| Formula | System | Method | Remark | Magnitude of the electrostatic potential difference between the vacua on either side of a lone WSiGeN4 layer on this lattice [V] | Shift in the vacuum electrostatic potential step, Δ(V_above − V_below) [mV] | 2D ferroelectric polarization (half the magnitude of the out-of-plane dipole change per area on switching) [pC/m] | Interlayer binding energy (in AbBcBbA CaAbAaC stacking) [meV/Å²] | Sliding barrier (out of AbBcBbA CaAbAaC stacking) [meV per unit cell] | Sliding barrier per area (out of AbBcBbA CaAbAaC stacking) [meV/Å²] |
|---|---|---|---|---|---|---|---|---|---|
| bilayer of WSiGeN4 (N-Si-N-W-N-Ge-N from the bottom) sliding from AbBcBbA BcCaCcB to AbBcBbA CaAbAaC stacking | site letters run upward through the stack, cations lowercase and anions uppercase | r2SCAN+rVV10 | not checked against measurements | 0.501 | -248.4 | 1.100 | 27.89 | 17.57 | 2.340 |